{"compound": "bare W(110)", "system": "(cyclopentadienyl)tris(dimethylamido)hafnium adsorbed on a full inhibitor layer of aniline (bound by aniline → C6H6N* + ½ H2; 2.7 per nm²), 1.48 nm² cell", "method": "transition-state theory on r2SCAN+rVV10", "remark": "not checked against measurements; with estimated vibrations", "Arrhenius activation energy for molecular desorption (250 °C) [eV]": 0.85, "log10 A (s⁻¹), molecular desorption, 250 °C": 19.1, "150 °C rate constant for desorption as the intact molecule, as log10(k/s⁻¹)": 8.9, "250 °C rate constant for desorption as the intact molecule, as log10(k/s⁻¹)": 10.9, "350 °C rate constant for desorption as the intact molecule, as log10(k/s⁻¹)": 12.2}